| Formula | Symmetry | System | Method | Remark | Result | experimental value |
|---|---|---|---|---|---|---|
| SnInRu | #127 | m/n superlattice, m = 1, n = 1 | PBEsol | - | ΔH_f -0.1 eV atom⁻¹ | - |
| CoIrPt2Cu2 | C2/m | 1 + 1 superlattice | PBEsol | - | mean density of states in a window of roughly ±0.4 eV centred on E_F 1.032 states/eV per atom; spin polarization near the Fermi level -39.57 %; highest spin magnetic moment among all atomic sites 1.844 μB | - |
| MnCo3Al2Ga2 | P4/mmm | 4 + 4 superlattice | PBEsol | - | ρ 7.568 g/cm³; mean nearest-neighbour distance 2.461 Å; a-axis lattice constant 2.808 Å; unit-cell parameter c 23.66 Å; mean interatomic distance between gallium and its 8 nearest neighbouring atoms 2.479 Å; mean interatomic distance between aluminum and its 8 nearest neighbouring atoms 2.474 Å | - |
| ordered GaAs0.5P0.5 | #29 | m/n superlattice, m = 2, n = 2 | GFN1-xTB (tight binding) | - | atomic volume 23 A^3/atom | - |
| NbTaK2O6 | #160 | m/n superlattice, m = 1, n = 1 | PBEsol | - | optical absorption threshold at 10 per micron 2.865 eV; index of refraction at 589 nm 2.663; Im(ñ) at 589 nm 0.001 | KTa0.5Nb0.5O3 (alloy): refractive index = 2.275 (film, at 488 nm) |
| GaRhCoMo | #123 | m/n superlattice, m = 2, n = 2 | r2SCAN | - | mean density of states in a window of roughly ±0.4 eV centred on E_F 0.614 states/eV per atom; spin polarization near the Fermi level 17.07 %; highest spin magnetic moment among all atomic sites 1.044 μB | - |
| NbWGa | I4mm | - | PBEsol | doubtful: two programs disagree under PBEsol | Im(ñ) at 589 nm 2.670 | - |
| BiYO4 | #15 | - | r2SCAN | - | ΔH_f -2.2 eV atom⁻¹ | - |
| Ga2ZnIr4Fe | #123 | - | PBEsol+DMFT | - | max. long-lived d moment (PM state) 2.906 μB; highest instantaneous on-site magnetic moment of the d electrons 3.052 μB | - |
| CrTi5 | #189 | - | r2SCAN | - | mean density of states in a window of roughly ±0.4 eV centred on E_F 1.224 states/eV per atom; spin polarization near the Fermi level 16.13 %; highest spin magnetic moment among all atomic sites 3.297 μB | - |
| PbFeNbLi | #216 | - | SevenNet-0+D3(BJ) (machine-learned potential) | - | ΔH_f 0.1 eV atom⁻¹ | - |
| InNi2Cu2Sb | #115 | m/n superlattice, m = 2, n = 2 | HSE06 | - | computed energy gap 0.0 eV | - |
| Pb2H2O2ClBr | P3m1 | - | PBEsol | - | B_0 43 GPa | - |
| V4C2SnGe | P-6m2 | 1 + 1 superlattice | HSE06 | - | computed energy gap 0.0 eV | - |
| BiInAu3Sb | #67 | m/n superlattice, m = 2, n = 2 | SG4 | - | mean density of states in a window of roughly ±0.4 eV centred on E_F 0.464 states/eV per atom | - |
| ordered Hf1.5Zr1.5N | #155 | m/n superlattice, m = 1, n = 1 | SevenNet-l3i5 (machine-learned potential) | - | ΔH_f -1.0 eV atom⁻¹ | - |
| GeScBiS2Te2 | #25 | m/n superlattice, m = 2, n = 2 | PBEsol | - | atomic volume 28 A^3/atom | - |
| GaAlAg2O4 | #166 | m/n superlattice, m = 2, n = 2 | r²SCAN+D3(BJ) | - | CBM effective mass 0.47 m_e | - |
| ordered Al0.5In0.5B2 | #47 | m/n superlattice, m = 1, n = 1 | r2SCAN | - | atomic volume 10 A^3/atom | - |
| Cu2RbCsSSe | #8 | m/n superlattice, m = 2, n = 2 | HSE06 | - | ρ 3.672 g/cm³; mean nearest-neighbour distance 2.625 Å; a-axis lattice constant 15.09 Å; lattice parameter b 5.287 Å; unit-cell parameter c 10.35 Å; lattice parameter β (conventional cell) 90.08 deg | - |
| TaMoRhCu5 | Cm | 2 + 2 superlattice | PBEsol | - | atomic volume 13 A^3/atom | - |
| Ga2CuNi3Ti2 | #156 | - | PET-OMat-S (machine-learned potential) | - | Hill shear modulus 56.33 GPa; Young's modulus E in the Hill approximation 149.7 GPa; C11 240.5 GPa; C12 116.7 GPa; C13 89.56 GPa; C33 240.4 GPa | - |
| Ga6CdLiCa2 | #115 | m/n superlattice, m = 2, n = 2 | PBEsol | - | computed energy gap 0.0 eV | - |
| VMoMnGe | F-43m | - | PBEsol | not the ground state | a-axis lattice constant 5.936 Å; ρ 8.716 g/cm³; mean nearest-neighbour distance 2.570 Å; mean interatomic distance between vanadium and its 8 nearest neighbouring atoms 2.570 Å | - |